{"formula": "GaTe", "sg": "No. 166", "case": "2D sheet, 3L", "xc": "r2SCAN", "conduction band minimum below the vacuum level [eV]": 3.98}
{"formula": "MgCN₂(110) surface", "sg": "No. 122", "case": "t_film = 15.8 Å", "xc": "PBEsol", "remark": "doubtful: the cells may differ in a second way, such as a distortion that only some of them made, so their differences needn't come from the stated change", "conduction band minimum below the vacuum level [eV]": 2.29}
{"formula": "SrGe2", "sg": "R-3m", "case": "(11-20) surface, 8.2 Å film", "xc": "PBEsol+D3(BJ)", "conduction band minimum below the vacuum level [eV]": 2.95}
{"formula": "Y₂VAsO₈(100) surface", "sg": "No. 119", "case": "t_film = 7.1 Å", "xc": "rSCAN", "conduction band minimum below the vacuum level [eV]": 3.92}